a Ga vacancy near the interface of pseudomorphic Al0.25Ga0.75N on GaN(0001), 3.6 Å into the GaN from interface 1, the Ga face, (0001), of GaN against Al0.25Ga0.75N, at a site bonded to 4 N by HSE06 (remark: one site in one model; a broken-symmetry spin state) -> net spin moment (charge state +1) 0.00 μB, shortest distance across the vacancy, N-N (charge state +1) 3.60 Å, largest Hirshfeld spin of one atom, on N (charge state +1) 0.76 μB
cyclic adsorbate cyclo[CCH$_{2}$CHCHCCH$_{2}$CHCH] on a Rh(100) slab by r2SCAN+rVV10//rev-vdW-DF2 (remark: the same calculation in rev-vdW-DF2 missed its lab check) -> formation energy (against CH4(g) and H2(g)) 7.22 eV
iridium (111) surface, bare before adsorption, with 15.7 × 10¹⁴ H atoms/cm² adsorbed, 0.76 nm² supercell by r2SCAN+rVV10 (remark: from a provisional projection) -> mean H-Ir ICOHP (added H bonded to 1 Ir) -3.77 eV, mean H-Ir bond order ICOBI (added H bonded to 1 Ir) 0.63
polar orthorhombic (Pca21) Hf0.5Zr0.5O2 with Al on 6.25% of the cation sites and compensating vacancies on 1.56% of the O sites, clamped to the polar phase's (001) plane at +1% biaxial strain, in its own lowest orientation, one quasi-random Hf15Zr15Al2O63 cell by r2SCAN+rVV10 -> effective coordination number of Al 5.0, mean bond length of Al 1.899 Å, effective coordination number of Hf 6.5, mean bond length of Hf 2.127 Å, effective coordination number of Zr 6.5, mean bond length of Zr 2.137 Å
wurtzite AlN alloyed with Mg and Hf at 8.33% and 8.33% of the cation sites, respectively, (0001) layer under equibiaxial strain of +2%, one Al$_{40}$Mg$_{4}$Hf$_{4}$N$_{48}$ special quasi-random cell, domain-wall-free polarity inversion through the h-BN-like layered structure by r²SCAN (remark: not checked against measurements) -> switching barrier 199.9 meV per formula unit, energy of the reversed state relative to the start, with the dopants left in place 1.8 meV per formula unit, spontaneous polarization (half the charge switched along c) 113.4 μC/cm²
ordered Hf$_{0.5}$Zr$_{0.5}$O$_{2}$ (space group No. 7), Y$_{\mathrm{Hf}}$-F$_{\mathrm{O}}$ pair, polar orthorhombic phase, Hf and Zr in alternate (001) planes, charge -1, spin 1/2, on the O site with 1 Hf and 2 Zr at a mean 2.11 Å, about C1 symmetry, nucleus: Zr with 7 O at 2.07 to 2.21 Å, 3.31 Å from the atom with the most spin by r2SCAN on HSE06 geometries (remark: not checked against measurements; this charge is never the stable one) -> quadrupole coupling eQVzz/h of ⁹¹Zr 12.5 MHz
an N vacancy near the interface of Si3N4 on the polar faces of GaN, 6.0 Å into the GaN from interface 2, the N face, (000-1), of GaN against Si3N4 by HISS (remark: one site in one model; the same calculation in HSE06 missed its lab check) -> transition level above valence band of GaN (+3/+1) 0.72 eV, transition level above valence band of GaN (+1/0) 3.59 eV, transition level above valence band of GaN (0/-1) 3.69 eV
the reaction CH3OH* → CH3O* + H* on Ru(10-15) precovered with 1.2 dmpd per nm², 1.69 nm² cell, dmpd: 2,4-dimethylpentadienyl by optB88-vdW//rev-vdW-DF2 (remark: the same calculation in rev-vdW-DF2 missed its lab check on clean surfaces' barriers; any barrier to entering the layer is left out) -> energy of the transition state relative to the gas-phase reactant -0.51 eV